Simulation summary

ZrMoN2 (P-3m1) (P-3m1-type order, 8% pairs of dissimilar atoms) was studied in PET-OMAD-S (machine-learned potential), where its transverse elastic wave velocity in the polycrystal equals 4.138 km/s and its Debye temperature from elastic constants equals 619.5 K.

ordered Sn0.25Si0.75 (Cmcm) was studied in DFT-LDA, where its transverse elastic wave velocity in the polycrystal equals 3.741 km/s and its Debye temperature from elastic constants equals 436.8 K.